Calculated properties

Ba2YInSe5 [P21] by r2SCAN => lattice parameter along the a axis 4.288 Å, lattice parameter b 13.43 Å, c 9.746 Å